Simulation summary

formula & space group & system & method & remark & result \\
\hline
amorphous TiO2 with 4.1 OH per nm² & - & full inhibitor layer of acetic acid (bound by AcOH + OH* → C2H3O2* + H2O), 1.46 nm² cell, 4.1 molecules per nm² & r2SCAN+rVV10 & this method missed its lab check on layers' densities and losses; one patch of a glass that a learned potential made & mean reaction energy per molecule -0.27 eV; reaction energy of putting back the most weakly held molecule -0.22 eV \\
Ru(dmpd)2 adsorbed on Ru(10-15) & - & dmpd: 2,4-dimethylpentadienyl & rev-vdW-DF2 & some starts fell apart, so it may be short-lived & shortest bond from adsorbate Ru to surface Ru 2.56 Å; shortest bond from adsorbate C to surface Ru 2.14 Å; shortest bond from adsorbate H to surface Ru 1.83 Å; longest Ru-C bond length within the adsorbate 2.49 Å; longest C-H bond length within the adsorbate 1.18 Å; longest C-C bond length within the adsorbate 1.52 Å \\
a-InGaZnO4 at a low density of 5.24 g/cm³ & - & O atom (bonded to 2 In and 1 Zn; 3.30 Å from the defect) at an O vacancy holding one H (charge -1; as H on metal; the missing O was bonded to 2 Ga and 1 Zn; nearest metals Zn at 1.5 Å, Ga at 1.7 Å, Ga at 2.1 Å, In at 3.3 Å and In at 3.8 Å) & r²SCAN & not checked against measurements; a learned potential made the glass; metals trap two of the electrons, and in HSE06 such forms are almost never as stable as charge +1; without the cell's charged background, about 0.2 eV higher per unit of positive charge; with the core hole its sign may differ & initial-state O 1s binding-energy shift (relative to its element's mean in the defect-free film) -0.59 eV; initial-state O 1s binding-energy shift (relative to the same atom without the defect) 0.02 eV \\
Tl3Lu & Pm-3m, cubic & geometry optimized at the r²SCAN level & r²SCAN & - & mean Fermi velocity 10.6 ×10⁵ m/s \\
CH3CH(CH)NC(CH3)NCH(CH3)CH3* → CH3CH(CH3)NC(CH3)N* + CH3CHCH* on Al/Co-terminated CoAl(110) & - & - & RPBE//rev-vdW-DF2 & not checked against measurements; the program warned about an electronic state & reaction energy (each species adsorbed separately) -1.08 eV \\
TaCl5 adsorbed on amorphous SiO2 with 4.1 Si-CH3 per nm² & - & coverage 0.69 per nm², intact & r2SCAN+rVV10 & one small patch, and a learned potential made the glass & shortest bond from adsorbate Ta to surface O 2.50 Å; largest change in Ta-Cl bond length on adsorption 0.051 Å \\
interstitial C in a bcc Mo Σ27 (1 -4 1)/(-11 -4 5) asymmetric GB with 35.4° misorientation & - & rank 21 among 67 sites, lowest MLIP energy first, solute density 0.79 nm⁻² & GGA-PBEsol & not checked against measurements & segregation energy from its most stable site in bulk Mo (negative if bound) -1.53 eV \\
hexagonal La2O3 & P-3m1, trigonal & substitutional Zn impurity at the La site (ZnLa), charge state -1 & r²SCAN & - & Bader charge of O (one atom 4.6 Å from the defect's centre, the higher in value of 2 sorts there) -1.37 e \\
polar orthorhombic HfO2 containing Si on 3.12% of cation sites and uncompensated V_O on 3.12% of O sites & - & zero stress, one Hf31SiO62 special quasirandom structure (SQS) & r2SCAN+rVV10 & - & mean Born effective charge of Si 4.37 e; mean Born effective charge of Hf 5.10 e; mean Born effective charge of O -2.62 e \\
O atom loss from gaseous SO2Br to form SOBr & - & - & r2SCAN-D4//ωB97X-D3(BJ) & not checked against measurements & bond dissociation energy at 0 K 3.92 eV \\
amorphous Al2O3 with 7.2 OH per nm² & - & reaction [C2H5O]* + MoO2Cl2 → Cl* + [C2H5O]MoO2Cl at a full inhibitor layer of ethanol (bound by EtOH + OH* → C2H5O* + H2O; 5.4 per nm²), less one molecule per cell,, 1.11 nm² cell, gas at 10 Pa & transition-state theory on r2SCAN+rVV10 & not checked against measurements; one patch of a glass that a learned potential made; the slab has a lower form; with estimated vibrations & Arrhenius activation energy of the reaction from the adsorbed state (400 °C) 0.56 eV; log10 of the prefactor of the reaction from the adsorbed state in s⁻¹ (400 °C) 13.4; log10 of the rate constant of the reaction from the adsorbed state in s⁻¹ (400 °C) 9.2; log10 of the reverse rate constant in s⁻¹ (400 °C) 10.5; log10 of the reaction probability per collision (400 °C) -2.1 \\
180° domain wall on (010) in polar orthorhombic (Pca21) Hf0.750Zr0.250O2 & - & tetragonal distortion pattern preserved across the wall, polar layers aligned, single random configuration of 216 sites & r2SCAN on r2SCAN+rVV10 geometries & not checked against measurements & wall energy 363 mJ/m²; mean barrier for the wall to move one step, held flat (with oxygen staying in its cation tetrahedron) 64 mJ/m² \\
amorphous In-Ga mixed oxide with a molar In-to-Ga ratio of 1:1 & - & In atom (neighbours O at 2.12, 2.13, 2.15, 2.22 and 2.26 Å; H at 1.83 Å; nearest metal Ga at 3.06 Å; 1.83 Å from the defect) at interstitial H (charge -1; as H on metal; nearest metals In at 1.8 Å, Ga at 2.3 Å, Ga at 2.9 Å, In at 3.0 Å and Ga at 3.2 Å) & r²SCAN & not checked against measurements; a learned potential made the glass; usually not the lowest form at this charge; without the cell's charged background, about 0.2 eV higher per unit of positive charge; with the core hole its sign may differ & initial-state In 1s binding-energy shift (relative to its element's mean in the defect-free film) -0.72 eV; initial-state In 1s binding-energy shift (relative to the same atom without the defect) -0.72 eV \\
TiN(111) with a full monolayer of O at the next-layer N lattice sites and 1/3 ML H bonded to O & - & reaction O-H* + HfCpCl3 → O-Hf(C5H5)Cl2* + HCl (HfCpCl3 = trichloro(cyclopentadienyl)hafnium), 10 Pa gas pressure, 0.93 nm² cell & transition-state theory on r2SCAN+rVV10 & this method missed its lab check on sticking probabilities; a lower path may exist; other bonds change too & Arrhenius activation energy of the reaction from the adsorbed state (250 °C) 0.70 eV; log10 of the prefactor of the reaction from the adsorbed state in s⁻¹ (250 °C) 11.8; log10 of the rate constant of the reaction from the adsorbed state in s⁻¹ (250 °C) 5.1; log10 of the reverse rate constant in s⁻¹ (250 °C) 1.9; log10 of the reaction probability per collision (250 °C) -4.9 \\
clean Ge(001)-(2×1) & - & reaction Si2H6(g) → Si2H5* + H* (dissociative adsorption; Si2H5 goes to the Ge atom and H to the Si atom) at the two atoms of one dimer (bare Ge and bare Si), lateral cell area of 2.56 nm² & r2SCAN+rVV10 & this method missed its lab check on barriers & activation barrier (from the adsorbed state) 0.30 eV; transition-state energy (relative to the separated reactants) -0.30 eV; reverse barrier 1.83 eV; overall barrier (largest rise from any state to a later one) 0.30 eV \\
prereaction complex for the ligand exchange MoOCl3(g) + AlI3(g) → MoOCl2I(g) + AlClI2(g) & - & spin-1/2 state & ωB97X-D3(BJ) & - & Mo-Cl distance (bond that the reaction breaks) 2.24 Å; Mo-Cl Mayer bond order (bond that the reaction breaks) 1.15; Al-I distance (bond that the reaction breaks) 2.58 Å; Al-I Mayer bond order (bond that the reaction breaks) 0.67; Mo-I distance (bond that the reaction forms) 2.84 Å; Mo-I Mayer bond order (bond that the reaction forms) 0.72 \\
bare NiAl(110) & - & O atom (in CO; bonded to C) of reacted Mo(CO)6 (split into C5MoO5 (on Al and Ni) and CO (on Ni)), coverage 1.08 per nm² & PBEsol ΔSCF on r2SCAN+rVV10 geometries & not checked against measurements; other products may be lower & core-level O 1s binding-energy shift (relative to O bonded to C in gaseous hexacarbonylmolybdenum, after adding the adsorbate-free surface's work function) -2.59 eV \\
the gas-phase reaction GeCl3(OEt) → GeHCl3 + MeCHO & - & - & CCSD(T)//PBE0-D3(BJ) & not checked against measurements & activation enthalpy at 298 K (one step) 286.7 kJ/mol \\
2×1-reconstructed Si(100) with both atoms of each dimer terminated by one H apiece & - & reaction Si-H* + Si3H8 → Si-SiH3* + SiH3(SiH3), slab cell with a surface area of 1.18 nm² & HSE06-D3(BJ)//r2SCAN+rVV10 & not checked against measurements & reaction energy (from the separated reactants to the adsorbed products) -0.62 eV; reaction energy (from the separated reactants to the separated products) -0.32 eV; desorption energy of the gaseous product 0.30 eV \\
amorphous Si3N4 with 4.3 NH2 and 4.3 NH per nm² & - & reaction NH2* + MeSO3H → O3SMe* + NH3 (MeSO3H = methanesulfonic acid), 1.16 nm² cell & r2SCAN+rVV10 & this method missed its lab check on barriers; its edge-sharing tetrahedra may be unusually reactive; one patch of a glass that a learned potential made; the slab has a lower form & activation barrier (from the adsorbed state) 0.49 eV; transition-state energy (relative to the separated reactants) -0.61 eV; largest barrier from a minimum on the path itself 0.59 eV \\
aqueous Ge-Si scission with HF2⁻ as the etching species (Ge(SiH3)(OH)2-SiH3 cluster for SiGe) & - & extra explicit waters: 3, etchant: 1 M, mechanism: associative & DLPNO-CCSD(T)/CBS//B3LYP-D4 plus ωB97M-V/SMD solvation & this method missed its lab check; ωB97M-V's barriers for Ge and SiGe are far above those from measured etch rates & Gibbs energy barrier at 25 °C (largest rise from the reactants or any minimum reached first) 147.1 kJ/mol; log10 of the Eyring rate per bond in s⁻¹ (25 °C, 1 mol/L of etchant) -13.0 \\
beta-Ga2O3 & C2/m & interstitial Cr & DD-RSH-CAM & a lower state may be missing; less sure for a partly filled d or f shell; the host's gap may be too wide; this method missed its lab check & transition level above valence band (+4/+3) 1.18 eV; transition level below conduction band (+4/+3) 4.57 eV; transition level above valence band (+3/+2) 4.45 eV; transition level below conduction band (+3/+2) 1.30 eV \\
Sn substituting for B in free-standing single-layer h-BN & - & - & dielectric-dependent range-separated hybrid r2SCAN & - & highest stable charge 1 e; lowest stable charge -1 e \\
gas-phase ion-pair dissociation e⁻ + AuBr2 → AuBr⁺ + Br⁻ + e⁻ & - & - & B2GP-PLYP-D3(BJ)//ωB97X-D3(BJ) & not checked against measurements & thermochemical threshold energy at 0 K 8.77 eV \\